rev-vdW-DF2 gives As1 Au1 O5 Zr1 [#15] a calculated smallest direct gap of 2.034 eV. MS0 gives magnesium selenate [#82] a calculated smallest direct gap of 4.749 eV.